DFT results

Si2CN4 (space group Aea2) (+1% biaxial strain in the (001) plane, other dimensions held) was studied in r²SCAN+D4, where its strain energy per atom equals 3.526 meV per atom and its mean biaxial stress (tension positive) equals 4.356 GPa. Within rMGGAC, SbSeO (space group I4/mmm, No. 139) (at the lattice parameters of BiSeO) (remark: doubtful) is found to have a computed minimum direct band gap of 0.698 eV. Within MACE-MPA-0 (machine-learned potential), ordered Ba0.2Sr0.4Ca0.4Te (space group C2/m, No. 12) is found to have an arithmetic mean of the Voigt and Reuss shear moduli of 21.71 GPa, a Hill-averaged Young's modulus of 53.71 GPa, a frequency of the highest optical mode at Γ in the computed cell of 156.8 cm-1, a ΔE_mix vs. C2/m BaCa4Te5 and C2/m BaSr4Te5 of 6.580 meV per atom, a ν_H of 0.237 and a longitudinal sound speed in the polycrystalline material of 3.696 km s⁻¹. Pb2SnSTe2 (space group P3m1, No. 156) (-1.6% equibiaxial strain in (0001)) was studied in r²SCAN+rVV10, where its average volume per atom equals 30.1 Å³ per atom. o-MAX TiMo2AlC2 was studied in DFT (PBEsol), where its minimum optical phonon frequency ω_min at the Γ point (imaginary modes negative) equals 69.92 cm-1, its phonon-induced electrical resistivity parallel to the basal plane at 300 K equals 35.92 uOhm cm, its c-axis electron-phonon resistivity at 300 K equals 84.05 uOhm cm, its electron-phonon interaction constant lambda equals 0.458 and its electronic mean free path at T = 300 K equals 3.935 nm. Within SOGGA, TiNiGe (space group P-62m, No. 189) (at the lattice parameters of TiPdGe) is found to have an electronic DOS in a window of about ±0.2 eV centered on the Fermi energy of 0.698 states/eV per atom. Ni5Sn (space group C2/m) was studied in DFT (PBEsol), where its Debye temperature from elastic constants equals 399.5 K. Li3InAl2S6 (space group I-4, No. 82) was studied in DFT (r2SCAN) (remark: without LO-TO splitting), where its highest-frequency Γ mode without LO–TO splitting equals 482 cm-1. Within MACE-MPA-0 (machine-learned potential), ordered CaMgSn0.75Ge0.25 (space group I4mm, No. 107) is found to have an incompressibility of 41 GPa. Within hybrid DFT (HSE06), ordered Hf0.5Ti0.25Zr0.25N (space group P2/m, No. 10) is found to have a computed band gap of 0.00 eV. Within hybrid DFT (HSE06), wurtzite ZnS (space group P63mc) (-1% biaxial strain in the (10-10) plane) is found to have a computed band gap of 3.35 eV. Measurements on unstrained ZnS (2H, P63mc) find a band gap of 3.91 eV (2 K, gap at Gamma). BeZn4S2Se3 (space group R3m, No. 160) was studied in r²SCAN+rVV10, where its harmonic mean of the directional hole effective masses equals 0.386 m0.